When Ga3BP4 (Cm) is calculated with DFT (PBEsol), the bulk modulus K is 96 GPa.
When AlNi6Hf (P4/mmm) is calculated with DFT (PBEsol), the bulk modulus K is 203 GPa.